First-principles data

bare Al(111), O atom (bonded to C, and to Al of the surface) of intact adsorbed HCOOH, coverage 0.91 per nm² / r2SCAN ΔSCF on r2SCAN+rVV10 geometries (remark: not checked against measurements) / BE(O 1s) + Φ(adsorbate-free surface) − BE(O 1s, O bonded to C in HCOOH gas) -3.72 eV / O 1s BE shift, initial-state part (adsorbate-free surface WF added, reference: O bonded to C in gas-phase HCOOH) -0.18 eV / O 1s BE shift due to final-state effects, referenced to O bound to C in HCOOH vapor (WF of the adsorbate-free surface added to the BE) -3.54 eV
am-In2O3, O atom (neighbours In at 2.15 Å (which has 5 O), In at 2.16 Å (5 O), In at 2.27 Å (4 O), In at 2.33 Å (6 O); 2.94 Å from the defect) at an O vacancy (charge 0; the missing O was bonded to 3 In; nearest metals In at 1.9 Å, In at 2.0 Å, In at 2.3 Å, In at 2.5 Å and In at 3.4 Å) / r2SCAN ΔSCF (remark: not checked against measurements; a learned potential made the glass; it may ionize in a larger cell; includes a lasting rearrangement of the glass) / O 1s core-level binding energy shift relative to the O average in the defect-free film 0.18 eV